First-principles data

Li2RaSiS4 (space group I-42m)
functional: r2SCAN
volume per atom: 23.0 Å³/atom